First-principles data

D022 VPt$_{3}$ [No. 139], -3% uniaxial deformation along [001] / TM / density of states within about 0.2 eV of the Fermi level: 0.930 states/eV per atom / mean Fermi velocity: 2.999 10⁵ m/s / spin polarisation near the Fermi level: 34.12 % / largest spin moment on one atom: 0.585 μB [expt.: unstrained VPt3 (phase not stated): ordered moment 1 μB (for V, 1.7 K, atomically ordered)]
MoCo [No. 62] / r2SCAN / density of states within about 0.2 eV of the Fermi level: 1.101 states/eV per atom / shear modulus (Hill average): 105.5 GPa / Young's modulus (Hill average): 280.3 GPa / Poisson's ratio (Hill average): 0.329 / longitudinal speed of sound in a polycrystal: 6.398 km/s / transverse speed of sound in a polycrystal: 3.232 km/s
Al$_{3}$Cu$_{2}$Co$_{2}$ [No. 12] / r2SCAN / density of states within about 0.2 eV of the Fermi level: 0.545 states/eV per atom
Co$_{3}$Sn$_{2}$AgIn$_{2}$ [No. 160], fixed Co$_{3}$Ni$_{2}$AgIn$_{2}$ cell / r2SCAN / density of states within about 0.2 eV of the Fermi level: 0.513 states/eV per atom / spin polarisation near the Fermi level: -34.01 % / largest spin moment on one atom: 0.976 μB
VTe3 [Cmcm], at 2 GPa / r²SCAN+D3(BJ) / density of states within about 0.2 eV of the Fermi level: 0.443 states/eV per atom
Pb$_{7}$Sn$_{2}$ [No. 162] / rSCAN (remark: doubtful) / density of states within about 0.2 eV of the Fermi level: 0.416 states/eV per atom
Co$_{2}$Zn$_{2}$SnSi [No. 38] / PBEsol / density of states within about 0.2 eV of the Fermi level: 0.626 states/eV per atom
Y$_{2}$Fe$_{2}$In [No. 65] / PBEsol / density of states within about 0.2 eV of the Fermi level: 0.954 states/eV per atom / shear modulus (Hill average): 40.95 GPa / Young's modulus (Hill average): 106.3 GPa / Poisson's ratio (Hill average): 0.298 / longitudinal speed of sound in a polycrystal: 4.607 km/s / transverse speed of sound in a polycrystal: 2.472 km/s
NbMoS$_{4}$ [No. 160], pressure: 1.5 GPa / HSE06 / density of states within about 0.2 eV of the Fermi level: 0.318 states/eV per atom
Ti$_{2}$Nb$_{2}$C$_{3}$ [No. 166] / r2SCAN / density of states within about 0.2 eV of the Fermi level: 0.546 states/eV per atom
InZr$_{3}$Bi$_{5}$ [No. 191] / HSE06 (remark: doubtful) / density of states within about 0.2 eV of the Fermi level: 0.454 states/eV per atom
NbV5 [P-3m1] / r2SCAN / density of states within about 0.2 eV of the Fermi level: 1.535 states/eV per atom
Au$_{3}$CuIn$_{2}$ [No. 156] / PBEsol / density of states within about 0.2 eV of the Fermi level: 0.331 states/eV per atom
VRuCoSi$_{3}$ [No. 25] / vdW-DF-cx / density of states within about 0.2 eV of the Fermi level: 0.537 states/eV per atom
AgCu [P4/mmm], -0.75% uniaxial strain along [110] / r²SCAN+D3(BJ) / density of states within about 0.2 eV of the Fermi level: 0.279 states/eV per atom / mean Fermi velocity: 10.43 10⁵ m/s
Hf2VSi2Ge [Cmmm] / LDA / density of states within about 0.2 eV of the Fermi level: 0.744 states/eV per atom